Within rev-vdW-DF2, the reaction MoCl5(g) + 5/2 H2(g) → Mo(s) + 5 HCl(g) (remark: this method missed its lab check, putting depositions too far uphill) is found to have a reaction energy (electronic) of 0.67 eV, a ΔG at 200 °C with each gas at 1 bar of -0.34 eV, a ΔG at 300 °C with each gas at 1 bar of -0.55 eV and a ΔG at 400 °C with each gas at 1 bar of -0.76 eV.